Task: estimate the hybrid DFT (HSE06) result for polar orthorhombic (Pca21) HfO2 with Al on 6.25% of the cation sites, Ti on 3.12% of the cation sites and compensating vacancies on 1.56% of the O sites (stress-free, one quasi-random Hf29Al2TiO63 cell).
Answer: mean strain-clamped static permittivity, electronic plus ionic 24.3, εa at fixed strain (static, long axis) 18.8, static dielectric tensor component ε22 at constant strain 25.3 and static dielectric constant parallel to the polarization axis c at constant strain 28.8

Task: estimate the DFT (r2SCAN) result for L12 LuGa3 (r2SCAN-optimized geometry).
Answer: Fermi velocity averaged over the Fermi surface 10.4 ×10⁵ m/s

Task: estimate the rev-vdW-DF2//r2SCAN+rVV10 result for BCl3 adsorbate on a free graphene layer (molecular adsorption, coverage 0.77 nm⁻²) (remark: not checked against measurements).
Answer: electronic adsorption energy ΔE_ads, exothermic negative -0.37 eV

Q: What does r2SCAN+rVV10 give for a 5-atom Cu cluster on bare α-MoO3(010) (unreacted with the surface) (remark: this method missed its lab check; may include a change of the surface itself; an atom lies within the surface; the program warned about an electronic state)?
A: The energy of the heaped or upright form less the flat-lying form is -0.06 eV.

Q: What does r2SCAN+rVV10 give for charge-compensated Gd-doped tetragonal Hf0.5Zr0.5O2 (P42/nmc) with Gd on 6.25% of cation sites and vacancies on 1.56% of O sites (film constrained in plane to the (001) net of the polar phase, biaxially strained by 0%, own lowest-energy orientation, alloy modeled by one Hf15Zr15Gd2O63 SQS) (remark: the tetragonal cell is distorted, and is tetragonal only on average)?
A: The CN_eff(Gd) is 7.7, the mean bond length at Gd sites is 2.350 angstrom, the CN_eff(Hf) is 6.4, the mean bond length at Hf sites is 2.127 angstrom, the CN_eff(Zr) is 6.4 and the mean bond length at Zr sites is 2.144 angstrom.

Task: estimate the PBEsol (partly with r2SCAN force constants) + T-matrix and Boltzmann transport result for Ru on the Al site in alpha-alumina in R-3c, rhombohedral (defect charge -1, concentration 1e20 cm⁻³, carrier-phonon scattering not included) (remark: the same calculation in r2SCAN missed its lab check on dopants that give free carriers).
Answer: average defect scattering rate of 2 THz phonons from mass contrast alone 0.80 ns⁻¹, average defect scattering rate of 3 THz phonons from mass contrast alone 6.5 ns⁻¹, average defect scattering rate of 4 THz phonons from mass contrast alone 50 ns⁻¹, average defect scattering rate of 6 THz phonons from mass contrast alone 160 ns⁻¹, average defect scattering rate of 8 THz phonons from mass contrast alone 74 ns⁻¹ and average defect scattering rate of 12 THz phonons from mass contrast alone 38 ns⁻¹

Q: What does a collision-limit estimate on ωB97M(2)//PBE0-D3(BJ) give for the gas-phase reaction Ta(NMe2)2 → Ta(NMe2) + NMe2 (remark: not checked against measurements)?
A: The log10 of an upper bound on the high-pressure rate constant in s⁻¹ at 200 °C is -26.0, the log10 of an upper bound on the high-pressure rate constant in s⁻¹ at 300 °C is -18.1 and the log10 of an upper bound on the high-pressure rate constant in s⁻¹ at 400 °C is -12.5.

Task: estimate the ωB97M-V//ωB97X-D3(BJ) result for the gas-phase dissociation SiMe(vinyl)⁻ → Si(vinyl)⁻ + CH3 (remark: not checked against measurements).
Answer: dissociation energy (T = 0 K) 2.87 eV